Simulation summary

crystal, space group, theory, formation energy per atom [eV atom⁻¹]
In5AlSb4As2, P3m1, PET-MAD-S 1.6 (machine-learned potential), -0.25